Simulation summary

According to PBE, TaOS (Pmn2₁) has an energy of formation of -1.66 eV per atom.

According to MACE-MPA-0 (machine-learned potential), Ru₃Co₅Si₈ (Cm) has a lowest optical phonon at the zone centre (negative if imaginary) of 103.7 cm⁻¹.

At the PBE+D3(BJ) level, MoVS₄ (P6̄m2) shows a density of states within about 0.2 eV of the Fermi level of 0.300 states/eV per atom, a spin polarisation near the Fermi level of -38.24 % and a largest spin moment on one atom of 0.683 μB.

According to SevenNet-0 (machine-learned potential), RuAg (P4/mmm) (remark: without LO-TO splitting) has a top optical phonon of 217 cm⁻¹.

At the r2SCAN level, a 2D form of InS (uniaxial strain of +2.4% parallel to the shortest primitive vector) shows an ionization potential of 6.61 eV.

According to PBEsol, SbTaSe4 (Cmmm) has a density of states within about 0.2 eV of the Fermi level of 0.273 states/eV per atom.

At the r2SCAN+D3(BJ) level, GaAlNP (Cm) (-3% biaxial strain parallel to (010), zero out-of-plane strain) shows a computed smallest direct gap of 0.877 eV.

At the PBE+U level, NaLa₄MnO₈ (Cmmm) shows a lattice constant a of 5.598 Å, a lattice constant b of 12.75 Å and a lattice constant c of 5.613 Å.

According to SevenNet-0 (machine-learned potential), YFeO₃ (Pm3̄m) has a bulk modulus of 171 GPa.

According to PBE, FeCoC₂O₆ (R3̄) (remark: doubtful: it includes the strain energy of another functional's geometry) has an energy of formation of -1.13 eV per atom.

According to rev-vdW-DF2, MoPtSe₄ (P6̄m2) (1.5 GPa) has a density of states within about 0.2 eV of the Fermi level of 0.540 states/eV per atom.

At the PBE level, Rb2CdHfSe4 (P-6m2) shows an energy of formation of -0.80 eV per atom.

At the PBEsol level, Au₃Ag₂Sn (C2/m) ((001) biaxial strain, ε = +2.4%) shows a computed band gap of 0.00 eV.

At the PBE+D3(BJ) level, BiSbS₃ (R3m) shows a volume of 24.5 Å³ per atom.

According to LDA, FeSbS₂Se₂ (P6̄m2) (remark: not the ground state) has a net moment of 0.30 μB per atom.

According to PBEsol, ZnSnPAs (I2₁2₁2₁) (+1.5% [001] uniaxial strain, lateral dimensions fixed) has an energy relative to the unstrained cell of 1.506 meV/atom and a uniaxial stress, positive in tension of 1.496 GPa.